Computed values

Formula & Symmetry & System & Theory & Remark & Result & experiment \\
\hline
Ge$_5$Si$_2$C$_3$ & Cm, No. 8 & pressure: 12 GPa & SevenNet-l3i5 (machine-learned potential) & doubtful: it relaxed to a cell whose proportions differ from the given one's by over 8% & mean atomic volume 13 Å³ per atom & - \\
GaAuO$_2$ & P3m1, No. 156 & - & DFT (PBE) & - & avg. Fermi velocity v$_F$ 1.289 10⁵ m/s & - \\
delta-Ni$_3$Nb & - & -3% (001) biaxial strain, out-of-plane dimension fixed & PET-MAD-S 1.6 (machine-learned potential) & - & strain energy 34.97 meV per atom; average in-plane normal stress (+ tensile, − compressive) -16.61 GPa & - \\
Rh2Cu3Al3 & P-6m2 & - & DFT (PBEsol) & doubtful: it includes the strain energy of another functional's geometry & formation energy per atom -0.3 eV/atom & - \\
ZrPb$_2$GeN$_4$ & Cm, No. 8 & biaxially strained by -3% in the (100) plane & GLLB-SC & - & conduction-band effective mass 0.49 mₑ & - \\
CrTaTe4 & P2/m & - & rev-vdW-DF2 & - & density of electronic states g(E) within roughly 0.2 eV on either side of the Fermi level 0.408 states/eV per atom; spin polarisation near the Fermi level -5.94 %; largest on-site spin moment 2.667 μ_B & - \\
B$_2$CS & R3m, No. 160 & pressure: 4.5 GPa & DFT (PBEsol) & - & conduction-band effective mass 0.36 mₑ & - \\
Ge2InSbTe5 & P3m1 & +1.6% uniaxial strain along [1-100] & r2SCAN+rVV10 & - & lattice constant a 4.253 Å; length of lattice vector c 17.31 Å; ρ 6.309 g/cm^3; average distance from each atom to its closest neighbor 2.900 Å; shortest bond length from In to its first coordination sphere 2.895 Å; longest In–neighbour distance in the first coordination sphere 3.139 Å & unstrained Ge2InSbTe5 (trigonal, P-3m1): density 6.4356 g/cm³ (X-ray density from lattice parameters) \\